In5Al3As8 (Cm, no. 8), substitutional germanium impurity at the aluminum site (GeAl) (site 2 of 3), 1 in 6 by r²SCAN+rVV10 (remark: doubtful: it includes the strain energy of another functional's geometry) -> substitution energy 1.8 eV